DFT results

trigonal C8 Mo1 Nb4 Si3 (space group P3m1) (+1.6% isotropic strain within the (0001) plane) was studied in DFT (LDA), where its calculated band gap Eg equals 0.00 eV.

Within GAM, orthorhombic Al1 As3 Ga2 (space group C222) is found to have a calculated band gap Eg of 0.54 eV.

Within DFT-PBEsol, rhombohedral Ag3 Cu1 Se2 (space group R32) is found to have a calculated band gap Eg of 0.00 eV.

Within DFT-PBEsol, rhombohedral Ga1 In1 Mg1 O4 (space group R3m) is found to have a calculated band gap Eg of 2.06 eV.